Simulation summary

formula & theory & remark & result \\
\hline
single Cu adatom at a B-type step on Cu(111) with Mg in every other edge site & transition-state theory on PBEsol with r2SCAN+rVV10's prefactor & the same calculation in r2SCAN+rVV10 missed its lab check on barriers; the adatom is metastable, as it's lower once it enters or rearranges the surface; the added element's arrangement is assumed & single-path rate of terrace migration by hopping at 25 °C 9e+10 s⁻¹ \\
single Rh adatom at a B-type step on Rh(111) with Bi in every other edge site & transition-state theory on PBEsol & the same calculation in r2SCAN+rVV10 missed its lab check on barriers; the added element's arrangement is assumed & single-path rate of terrace migration by hopping at 25 °C 1.1e+09 s⁻¹; single-path rate of terrace migration by hopping at 100 °C 5e+09 s⁻¹; single-path rate of terrace migration by hopping at 250 °C 2.8e+10 s⁻¹; single-path rate of terrace migration by hopping at 400 °C 7.3e+10 s⁻¹ \\
a single Os adatom at an A step (with a square microfacet) of Os(0001) & transition-state theory on PBEsol with r2SCAN+rVV10's prefactor & the same calculation in r2SCAN+rVV10 missed its lab check on barriers & single-path rate of terrace migration by hopping at 25 °C 0.0011 s⁻¹; single-path rate of terrace migration by hopping at 100 °C 1.5 s⁻¹; single-path rate of terrace migration by hopping at 250 °C 5500 s⁻¹; single-path rate of terrace migration by hopping at 400 °C 520000 s⁻¹ \\
single Mo adatom at an Ta-substituted close-packed step of Mo(110), with every second edge atom replaced by Ta & transition-state theory on RPBE with r2SCAN+rVV10's prefactor & the same calculation in r2SCAN+rVV10 missed its lab check on barriers; the added element's arrangement is assumed & single-path rate of terrace migration by hopping at 25 °C 6.5 s⁻¹; single-path rate of terrace migration by hopping at 100 °C 1300 s⁻¹; single-path rate of terrace migration by hopping at 250 °C 580000 s⁻¹; single-path rate of terrace migration by hopping at 400 °C 1.7e+07 s⁻¹ \\
Ru monomer at a triangular-microfacet B step of Ru(0001) with every third edge atom replaced by W & transition-state theory on RPBE with PBEsol's prefactor & the same calculation in r2SCAN+rVV10 missed its lab check on barriers; the added element's arrangement is assumed & single-path rate of terrace migration by hopping at 25 °C 15 s⁻¹; single-path rate of terrace migration by hopping at 100 °C 3000 s⁻¹; single-path rate of terrace migration by hopping at 250 °C 1.2e+06 s⁻¹; single-path rate of terrace migration by hopping at 400 °C 3.4e+07 s⁻¹ \\
a single Ir adatom at a close-packed step of Ir(100) & transition-state theory on r2SCAN+rVV10 & this method missed its lab check on barriers & single-path rate of terrace migration by hopping at 25 °C 4.5e-08 s⁻¹; single-path rate of terrace migration by hopping at 100 °C 0.00039 s⁻¹; single-path rate of terrace migration by hopping at 250 °C 12 s⁻¹; single-path rate of terrace migration by hopping at 400 °C 3800 s⁻¹ \\
a single Pt adatom at a B step (with a triangular microfacet) of Pt(111) & transition-state theory on PBEsol & the same calculation in r2SCAN+rVV10 missed its lab check on barriers & single-path rate of terrace migration by hopping at 25 °C 3.1e+07 s⁻¹; single-path rate of terrace migration by hopping at 100 °C 2.9e+08 s⁻¹; single-path rate of terrace migration by hopping at 250 °C 3.5e+09 s⁻¹; single-path rate of terrace migration by hopping at 400 °C 1.4e+10 s⁻¹ \\
isolated Au adatom at the A step of stepped Ni(111) (square microfacet) & transition-state theory on RPBE & the same calculation in r2SCAN+rVV10 missed its lab check on barriers; only a scale, as the barrier is under 3 kT & single-path rate of terrace migration by hopping at 25 °C 6e+10 s⁻¹; single-path rate of terrace migration by hopping at 100 °C 1e+11 s⁻¹; single-path rate of terrace migration by hopping at 250 °C 2e+11 s⁻¹; single-path rate of terrace migration by hopping at 400 °C 2.8e+11 s⁻¹ \\
Ru adatom at a close-packed W(110) step & transition-state theory on RPBE with r2SCAN+rVV10's prefactor & the same calculation in r2SCAN+rVV10 missed its lab check on barriers & single-path rate of terrace migration by hopping at 25 °C 0.0016 s⁻¹; single-path rate of terrace migration by hopping at 100 °C 1.7 s⁻¹; single-path rate of terrace migration by hopping at 250 °C 5000 s⁻¹; single-path rate of terrace migration by hopping at 400 °C 410000 s⁻¹ \\
single Re adatom at an A-type step on Re(0001) & transition-state theory on PBEsol with r2SCAN+rVV10's prefactor & the same calculation in r2SCAN+rVV10 missed its lab check on barriers & single-path rate of terrace migration by hopping at 25 °C 30 s⁻¹; single-path rate of terrace migration by hopping at 100 °C 4900 s⁻¹; single-path rate of terrace migration by hopping at 250 °C 1.6e+06 s⁻¹; single-path rate of terrace migration by hopping at 400 °C 3.9e+07 s⁻¹ \\
a single Ag adatom at a close-packed step of Ag(100) & transition-state theory on r2SCAN+rVV10 & this method missed its lab check on barriers & single-path rate of terrace migration by hopping at 25 °C 4900 s⁻¹; single-path rate of terrace migration by hopping at 100 °C 280000 s⁻¹; single-path rate of terrace migration by hopping at 250 °C 2.7e+07 s⁻¹; single-path rate of terrace migration by hopping at 400 °C 3.4e+08 s⁻¹ \\